We ran PET-OMAD-S (machine-learned potential) on BSi2As [I-42d] (remark: without LO-TO splitting) and found that its highest Γ-point phonon frequency is 753 cm-1.